Calculated properties

PBEsol ΔSCF on r²SCAN geometries run on corundum (Al2O3), Ca replacing Al paired with C replacing O (Ca_Al–C_O), charge +1, atom: Ca with 5 O at 2.11 to 2.54 Å and 1 C at 2.46 Å, part of the defect (remark: such values missed their lab check, which had only other elements) finished: Ca 2p core-level binding energy shift relative to substitutional Ca on the Al site in charge state -1 = 1.65 eV